First-principles data

compound, symmetry, system, theory, remark, result
monoclinic HfO2, P21/c, "Pd on Hf's site, net spin 1 μB at charge -1 and 0 μB at charge -2, in a metastable form at charge -2", HSE06, a lower electronic state was found, ΔQ in the one-dimensional configuration coordinate diagram (-1/-2) 2.45 amu^½ Å; maximum atomic displacement between charge states -1 and -2 0.26 angstrom
alpha-GaN, -, "point defect Ti_i, net spin moment: 1 μB for charge +3, 2 μB for charge +2", r2SCAN, -, ΔQ in the one-dimensional configuration coordinate diagram (+3/+2) 6.91 amu^½ Å; maximum atomic displacement between charge states +3 and +2 0.68 angstrom